According to DFT-HSE06, ScPdNS (P4/mmm) (remark: doubtful: it includes the strain energy of another functional's geometry) has a heat of formation of -0.84 eV/atom.
According to DFT-r2SCAN, ordered AgSn$_{0.5}$Ge$_{0.5}$SiP$_{3}$ (#1) (P1-ordered, unlike-pair fraction 57%) has a heat of formation of -0.07 eV/atom.
At the LAK level, PbFeC2O6 (R-3m) (remark: doubtful: it includes the strain energy of another functional's geometry) shows a heat of formation of -1.56 eV/atom.
According to SevenNet-0 (machine-learned potential), intermetallic Ti$_{2}$CuAl$_{2}$ (#160) has a heat of formation of -0.12 eV/atom.
At the r2SCAN+SOC level, intermetallic Sr$_{2}$AuGa (#38) shows a heat of formation of -0.62 eV/atom.
According to DFT-PBEsol, LuVN$_{2}$ (lutetium vanadium nitride) (#194) has a heat of formation of -1.50 eV/atom.
According to optB88-vdW, Cu$_{2}$GeMgSe$_{4}$ (#82) (remark: doubtful: it includes the strain energy of another functional's geometry) has a heat of formation of -0.45 eV/atom.
According to rVV10, ordered ZrSe$_{1.2}$Te$_{0.8}$ (#164) has a heat of formation of -1.12 eV/atom.
At the rSCAN level, Mg$_{2}$TaS$_{3}$ (magnesium tantalum sulfide) (#164) (remark: doubtful: it includes the strain energy of another functional's geometry) shows a heat of formation of -1.20 eV/atom.
According to PET-MAD-S 1.6+D3(BJ) (machine-learned potential), C$_{2}$H$_{8}$AtN (#12) (remark: doubtful: it relaxed to a cell whose proportions differ from the given one's by over 8%) has a heat of formation of -0.28 eV/atom.
According to DFT-r2SCAN, Ba$_{2}$TiNbO$_{6}$ (barium titanium niobium oxide) (#123) has a heat of formation of -3.33 eV/atom.
According to r2SCAN+D3(BJ)-ATM, C$_{12}$H$_{4}$I$_{4}$Se$_{2}$S$_{4}$ (#2) has a heat of formation of 0.21 eV/atom.